Simulation summary

We ran rev-vdW-DF2 on the reaction Sc(CH3)Br2* → ScBr2* + CH3* on Al/Sc-terminated Al3Sc(111) and found that its Sc-C bond length in the transition state (breaking bond) is 3.07 Å, its abs(ν<sub>imag</sub>) at the TS, rigid slab is 173 1/cm, its net atomic Bader charges summed over the adsorbate in the transition state is -0.70 e and its ΔZPE‡ (forward) is -0.02 eV.